Calculated properties

r²SCAN gives Ca4NBiTe [Cmcm, #63] a static dielectric constant of 17.8.

PBEsol gives PdSeO4 [C2/c] (+3.6% uniaxial strain along [100], other dimensions held) a static dielectric constant of 6.3.

PBEsol gives Ga2Al5P7 [R3m, #160] a static dielectric constant of 11.1.

BLYP+D3(BJ) predicts that Cs2Na2HgSb2 [R-3m, #166] (remark: doubtful) has a static dielectric constant of 8.9.

PBEsol predicts that Li2TiF6 [P-31m, #162] has a static dielectric constant of 10.5.

r²SCAN gives ZnAlGaSe3Te [P1] a static dielectric constant of 9.5.

PBEsol gives Hg2MoWO8 [C2] a static dielectric constant of 13.2.

r²SCAN predicts that BaSrHf3S8 [Cm, #8] has a static dielectric constant of 17.8.

r²SCAN gives Ca4N2HI [R-3m, #166] a static dielectric constant of 15.1.

PBEsol gives Cs2CdZn2O4 [C2/m, #12] a static dielectric constant of 14.2.

r²SCAN predicts that Mg2Zn2STe3 [Pmm2] (+2% uniaxial strain along [100]) has a static dielectric constant of 9.5.

r²SCAN predicts that Ba2BiSbO6 [C2/m] (+2% uniaxial strain along [100]) has a static dielectric constant of 33.0.

PBEsol gives Y2VAsO8 [I-4m2, #119] a static dielectric constant of 10.6.

PBEsol predicts that Zn3AsClI2 [Pm] (remark: doubtful) has a static dielectric constant of 11.2.

PBEsol gives ordered Mg0.5Zn0.5Se0.25Te0.75 [Cm, #8] (remark: doubtful) a static dielectric constant of 9.7.

PBEsol predicts that Na2SrSnBr6 [R3, #146] (in the unit cell of Na2CaSnBr6) has a static dielectric constant of 9.1.

PBEsol predicts that RbZn2BO3Cl2 [R32, #155] (under an applied pressure of 1.5 GPa) has a static dielectric constant of 5.0.

PBEsol predicts that Rb2PdS2 [Immm, #71] has a static dielectric constant of 9.3.

PBEsol gives ordered BeZn1.5Cd0.5SeTe2 [C2, #5] (remark: doubtful) a static dielectric constant of 10.9.

PBEsol gives Cs2KRbAgAuP2 [P1] (remark: doubtful) a static dielectric constant of 13.0.

PBEsol gives LiCuAl2Se4 [I-4, #82] a static dielectric constant of 8.6.

r²SCAN predicts that ordered Cs0.5Rb0.5VN2 [F-43m, #216] (remark: doubtful) has a static dielectric constant of 51.7.

PBEsol predicts that Cs5HF4 [C2/m, #12] has a static dielectric constant of 10.1.

r²SCAN gives SrCuTeF [P4/nmm, #129] (-1.2% uniaxial strain parallel to [100]) a static dielectric constant of 12.2.